Computed values

Formula & Space group & Theory & Remark & Heat of formation [eV/atom] \\
\hline
V6W5Mo & Immm & PET-MAD-S 1.6 (machine-learned potential) & - & -0.13 \\
BaAl2Se4 & Cccm & AM05 & doubtful: it includes the strain energy of another functional's geometry & -1.35 \\
Mg2Ge2PSbAs2 & C2 & r2SCAN meta-GGA & - & -0.30 \\
HfTa2AlC4 & P1 & DFT (PBEsol) & - & -0.51 \\
Rb3NbSe2Te2 & Fmm2 & r2SCAN meta-GGA & - & -1.17 \\
Co3TlInO8 & Cm & HSE06 hybrid DFT & - & -1.14 \\
Cd4HgTeSSe3 & Pm & DFT (PBEsol) & - & -0.45 \\
BaCoGe & P4/nmm & r2SCAN meta-GGA & - & -0.34 \\
MgCdHg8S8Se2 & C2 & r2SCAN meta-GGA & - & -0.40 \\
MgZn3In4As4Se4 & R3m & DFT-LDA & doubtful: it includes the strain energy of another functional's geometry & -0.43 \\
HfTi2N3 & C2/m & r2SCAN meta-GGA & - & -1.97 \\
Ti2Sn & I4/mmm & BEEF-vdW & - & -0.28 \\
SrCaNi4Sn2 & P-6m2 & TM & doubtful: it includes the strain energy of another functional's geometry & -0.31 \\
Ba2NiF6 & P-3m1 & WC & - & -3.12 \\
MoRuIrO6 & P3m1 & HSE06 hybrid DFT & doubtful: it includes the strain energy of another functional's geometry & -0.98 \\
InTaO4 (indium orthotantalate) & C2/m & DFT (PBEsol) & - & -2.37 \\